Simulation summary

[LDA] CdZnTe₂ (space group R3m), +2% (0001) biaxial strain: orientationally averaged effective hole mass (harmonic average) = 0.558 mₑ, strain energy per atom = 6.562 meV atom⁻¹, mean in-plane normal stress in the tension-positive convention = 1.683 GPa
[r²SCAN] Pb2SnSeTe2 (space group Imm2), -0.8% biaxial strain in the (010) plane: longest Sn bond length in the first coordination shell = 3.189 angstrom, strain perpendicular to the (010) plane = 0.098 %
[GGA-PBEsol] HfNb₂N₃ (space group P4/mmm), at 6 gigapascals: volume = 11 Å3/atom
[MACE-MPA-0 (machine-learned potential)] NaLiTa₂O₆ (space group R3), uniaxial strain ε = +0.75% along [0001]: strain energy per atom = 0.358 meV atom⁻¹, uniaxial stress (+ tensile, − compressive) = 1.310 GPa